When the dissociation of adsorbed N2H4 into adsorbed NH2NH and H on F-precovered Rh(111) (11.9 F atoms per nm²) (1.01 nm² cell) is calculated with rev-vdW-DF2 (remark: not checked against measurements), the ΔE_r (each adsorbed species calculated separately) is 1.19 eV.